rhombohedral Er7FeI12 in No. 148 | HSE06 (remark: 4f levels left out) | calculated E_gap: 0.52 eV
C19H13BrO in P-1 | r2SCAN+rVV10 | C–H nearest-neighbor distance: 1.08 Å | C–O nearest-neighbor distance: 1.23 Å | nearest-neighbour spacing d(C–C): 1.34 Å | C–Br nearest-neighbor distance: 1.90 Å
tetragonal Co2ZnAl3 in No. 123 | r²SCAN | Co 3d electron count per atom (filled states): 8.1 | DOS-weighted average of E − E_F over occupied Co 3d states: -2.07 eV | Zn 3d electron count per atom (filled states): 9.9 | DOS-weighted average of E − E_F over occupied Zn 3d states: -8.36 eV | Al 3p electron count per atom (filled states): 2.5 | DOS-weighted average of E − E_F over occupied Al 3p states: -4.55 eV
orthorhombic Ta3IrN in No. 63 | r²SCAN | reflectance (λ = 450 nm): 51 % | reflectance (λ = 550 nm): 54 % | reflectance (λ = 633 nm): 56 % | reflectance (λ = 650 nm): 57 %